At the PBE level, Mn3P3N8 in R-3m, No. 166 shows a magnetic moment of 0.43 μB/atom.

According to r2SCAN, FeSi-type PtAl has a magnetic moment of 0.00 μB/atom.

At the r2SCAN level, K2PdF6 in P-3m1 shows a magnetic moment of 0.00 μB/atom.

According to r²SCAN+U, Ca4Mn3PtO12 in P2_1/c, No. 14 has a magnetic moment of 0.15 μB/atom.

According to r²SCAN+U, Sr2CoGaO5 in Cc, No. 9 has a magnetic moment of 0.00 μB/atom.

At the r²SCAN+rVV10 level, magnesium tetrahydridoborate in P-4n2, No. 118 shows a magnetic moment of 0.00 μB/atom.

At the r²SCAN+rVV10 level, Ag2SnSiSe4 in I222, No. 23 shows a magnetic moment of 0.00 μB/atom.

According to r²SCAN+rVV10, Bi3AlTeCl4 in R-3m has a magnetic moment of 0.00 μB/atom.

At the r2SCAN level, La6RuSi3 in Immm, No. 71 shows a magnetic moment of 0.00 μB/atom.

At the r²SCANh level, alpha-MnS in Fm-3m shows a magnetic moment of 0.00 μB/atom.

At the r²SCAN+U level, KYCo2O5 in P4/mmm, No. 123 shows a magnetic moment of 0.00 μB/atom.

At the r²SCAN+U+rVV10 level, Ca3Fe2O5Cl2 in I4/mmm, No. 139 shows a magnetic moment of 0.00 μB/atom.